First-principles data

Within BEEF-vdW, LiIrS<sub>2</sub> (space group R-3m) (remark: without LO-TO splitting) is found to have a highest Γ-point phonon frequency of 324 cm⁻¹.

Measurements on PbS (Fm-3m) at ambient pressure find an electronic permittivity of 17.9 (298 K) and a refractive index of 4.19 (at 6000 nm). PbS (lead(II) sulfide) (space group P2<sub>1</sub>/m) (3 GPa) was studied in DFT-r2SCAN (remark: doubtful), where its mean clamped-ion dielectric constant equals 10.04 and its static refractive index n(0) averaged over directions equals 3.168.

In the lab, unstrained NbN (phase not stated) shows a band gap of 0 eV (a metal, no gap). δ′-NbN (space group P63/mmc) (-0.5% biaxial strain in the (11-20) plane) was studied in SCAN, where its computed band gap E<sub>g</sub> equals 0.0 eV.

Within MS1, La<sub>2</sub>Au<sub>4</sub>Zn<sub>2</sub>GaSn (space group C222) is found to have a ΔH<sub>f</sub> of -0.7 eV per atom.

Within DFT-r2SCAN, InGa<sub>3</sub>P<sub>3</sub>Sb (space group Pm) is found to have a mean atomic volume of 24 Å^3/atom.

Ca2AuB (space group R3m) was studied in SevenNet-l3i5 (machine-learned potential), where its Voigt–Reuss–Hill shear modulus equals 12.37 GPa, its Hill-averaged Young's modulus equals 32.01 GPa, its stiffness matrix element C11 equals 64.01 GPa, its stiffness matrix element C12 equals 17.49 GPa, its stiffness matrix element C13 equals 12.78 GPa and its stiffness matrix element C33 equals 32.61 GPa.

Within DFT-PBEsol, BaSe<sub>3</sub> (barium triselenide) (space group Cmcm) is found to have a bulk modulus of 21 GPa.

Ca<sub>2</sub>PtPd (space group P4/mmm) was studied in SCAN, where its computed band gap E<sub>g</sub> equals 0.0 eV.

Within r2SCAN+D3(BJ), NaLa<sub>2</sub>C<sub>3</sub>O<sub>9</sub>F (space group P-6m2) is found to have a ΔH<sub>f</sub> of -2.6 eV per atom.

Within DFT-HSE06, Ti<sub>4</sub>Bi<sub>2</sub>Sb<sub>5</sub>As (space group Amm2) is found to have a density of states within about 0.4 eV of the Fermi energy of 0.274 states/eV per atom.

NbTaB2 (space group Pmc21) was studied in r2SCAN+SOC, where its density of states within about 0.2 eV of the Fermi energy equals 0.192 states/eV per atom.

As measured, Sc2S3 (Fddd) at ambient pressure has a band gap of 2.8 eV. Sc2S3 (space group R-3) (at 1 GPa) was studied in AM05, where its computed band gap E<sub>g</sub> equals 1.3 eV.